DFT (PBEsol) predicts that a (111) thin film of ThPb₃ (~11 Å thick, outermost Pb replaced by Sn) has a ⟨d_NN⟩ of 3.249 Å, a vertical distance between the top and bottom atoms of 8.425 Å and a minimum distance d_min from a substitution site to any atom in the rest of the slab of 3.416 Å.